First-principles data

1. C6H18Si2Te (C2/c): PBEsol+D3(BJ) directionally averaged hole effective mass (harmonic mean) 3.275 m_0